Computed values

compound  space group  functional  result
ordered In0.75Ga0.25Sb  P-43m, no. 215  Meep, on r2SCAN+rVV10 with the gap of HSE06  extinction ratio of the wire grid at 193 nm 11.3 dB; WGP transmission T (λ = 193 nm) 29 %
CdBe2Te3  Cc, no. 9  derived from AMSET without the carriers' screening of phonons (r2SCAN's bands fitted to HSE06's, with spin-orbit coupling), and from the phonons' Boltzmann equation (r2SCAN)  maximum p-type thermoelectric figure of merit at 900 K (κL scaled from 300 K) 0.494
ZnTi5N6  C2/m, no. 12  r²SCAN  ΔHf -1.61 eV atom⁻¹
C15 CsBi2  -  r2SCAN+rVV10  mass per unit volume 8.05 g/cm3; energy above the lowest-energy combination of other phases -42 meV/atom; energy of cohesion 2.36 eV atom⁻¹; total DOS at the Fermi energy 0.43 per eV per atom